Simulation summary

## LiSe (P6$_3$/mmc)
DFT (PBE) results
volume per atom: 19.7 Å³ per atom